{"compound": "the reaction CNH2* → NH2* + C* on Si-terminated MnP-type RhSi(011) (axes b < a < c)", "method": "rev-vdW-DF2", "C-N distance in the transition state (breaking bond) [Å]": 2.13, "magnitude of the transition state's imaginary frequency (rigid slab) [cm-1]": 232, "net Bader charge on the adsorbate in the transition state [e]": -1.68, "zero-point correction to the forward barrier [eV]": -0.10}
{"compound": "N atom transfer from adsorbed HCN to the Si-terminated C54-TiSi2(111) surface, leaving CH*", "method": "rev-vdW-DF2", "C-N distance in the transition state (breaking bond) [Å]": 1.90, "magnitude of the transition state's imaginary frequency (rigid slab) [cm-1]": 600, "net Bader charge on the adsorbate in the transition state [e]": -2.77, "zero-point correction to the forward barrier [eV]": -0.08}
{"compound": "the reaction CN* → C* + N* on Rh(111)", "method": "rev-vdW-DF2", "C-N distance in the transition state (breaking bond) [Å]": 1.84, "magnitude of the transition state's imaginary frequency (rigid slab) [cm-1]": 332, "net Bader charge on the adsorbate in the transition state [e]": -0.86, "zero-point correction to the forward barrier [eV]": -0.05}
{"compound": "surface dissociation step HCN* + * → CH* + N* on Al/Ni-terminated NiAl(110)", "method": "rev-vdW-DF2", "C-N distance in the transition state (breaking bond) [Å]": 1.97, "magnitude of the transition state's imaginary frequency (rigid slab) [cm-1]": 375, "net Bader charge on the adsorbate in the transition state [e]": -2.39, "zero-point correction to the forward barrier [eV]": -0.05}
{"compound": "elementary step CH2NH* + * → CH2* + NH* on Co(0001)", "method": "rev-vdW-DF2", "C-N distance in the transition state (breaking bond) [Å]": 1.86, "magnitude of the transition state's imaginary frequency (rigid slab) [cm-1]": 578, "net Bader charge on the adsorbate in the transition state [e]": -0.83, "zero-point correction to the forward barrier [eV]": -0.10}
{"compound": "surface reaction CH2NH_ads → CH2_ads + NH_ads at the Al/Ir-terminated (110) surface of IrAl", "method": "rev-vdW-DF2", "C-N distance in the transition state (breaking bond) [Å]": 2.17, "magnitude of the transition state's imaginary frequency (rigid slab) [cm-1]": 285, "net Bader charge on the adsorbate in the transition state [e]": -1.26, "zero-point correction to the forward barrier [eV]": -0.10}
{"compound": "CH3N(CH3)CH2CN(CH2)CH3(ads) → CH3N(CH2)CCH2(ads) + N(CH3)2(ads) on NiSi2(111) with Si termination", "method": "rev-vdW-DF2", "C-N distance in the transition state (breaking bond) [Å]": 2.24, "magnitude of the transition state's imaginary frequency (rigid slab) [cm-1]": 173, "net Bader charge on the adsorbate in the transition state [e]": -1.74, "zero-point correction to the forward barrier [eV]": -0.11}
{"compound": "CH3NH2* → CH3* + NH2* on the N-terminated ε-TaN(10-11) surface", "method": "rev-vdW-DF2", "C-N distance in the transition state (breaking bond) [Å]": 1.96, "magnitude of the transition state's imaginary frequency (rigid slab) [cm-1]": 667, "net Bader charge on the adsorbate in the transition state [e]": -0.29, "zero-point correction to the forward barrier [eV]": -0.16}
{"compound": "CNH* → NH* + C* on the Ni-terminated δ-Ni2Si(100) surface (b < a < c)", "method": "rev-vdW-DF2", "C-N distance in the transition state (breaking bond) [Å]": 2.12, "magnitude of the transition state's imaginary frequency (rigid slab) [cm-1]": 282, "net Bader charge on the adsorbate in the transition state [e]": -1.81, "zero-point correction to the forward barrier [eV]": -0.07}
{"compound": "the reaction CH3NH* → CH3* + NH* on Mo(321)", "method": "rev-vdW-DF2", "C-N distance in the transition state (breaking bond) [Å]": 2.06, "magnitude of the transition state's imaginary frequency (rigid slab) [cm-1]": 551, "net Bader charge on the adsorbate in the transition state [e]": -0.75, "zero-point correction to the forward barrier [eV]": -0.15}